First-principles data

Within PBEsol+DMFT, a (001)-oriented slab of AgNiO2 (silver nickel oxide) (about 7 Å thick (on the ordered crystal's own axes), with Na for the outermost Ag) is found to have a largest lasting moment of a d shell in the paramagnet of 1.098 μB and a largest instantaneous moment of a d shell of 1.432 μB.

Within PBEsol+DMFT, Ag6NiF8 (silver nickel fluoride) (space group #148) is found to have a largest lasting moment of a d shell in the paramagnet of 1.919 μB and a largest instantaneous moment of a d shell of 1.940 μB.

the Cr-Mn-Ni compound CrMn2Ni (space group #225) was studied in PBEsol+DMFT, where its largest lasting moment of a d shell in the paramagnet equals 1.816 μB and its largest instantaneous moment of a d shell equals 2.647 μB.

Within PBEsol+DMFT, MgMnBi2S4Br2(110) (space group #12) (11.1 Å film) (remark: not the ground state) is found to have a largest lasting moment of a d shell in the paramagnet of 4.818 μB and a largest instantaneous moment of a d shell of 4.837 μB.

Within PBEsol+DMFT, a neutral Ti vacancy in O3-NaTiS2 (space group R-3m) (28-atom cell) is found to have a largest lasting moment of a d shell in the paramagnet of 0.291 μB and a largest instantaneous moment of a d shell of 1.487 μB.

Within PBEsol+DMFT, a neutral Cr vacancy in CrPt2Al (space group P4/mmm) (32-atom cell) is found to have a largest lasting moment of a d shell in the paramagnet of 3.992 μB and a largest instantaneous moment of a d shell of 4.130 μB.

Within PBEsol+DMFT, elpasolite-type K2LiFeF6 (space group #225) is found to have a largest lasting moment of a d shell in the paramagnet of 4.801 μB and a largest instantaneous moment of a d shell of 4.819 μB.

Within PBEsol+DMFT, Cr3Mn3Te8 (chromium manganese telluride) (space group #166) is found to have a largest lasting moment of a d shell in the paramagnet of 4.136 μB and a largest instantaneous moment of a d shell of 4.204 μB.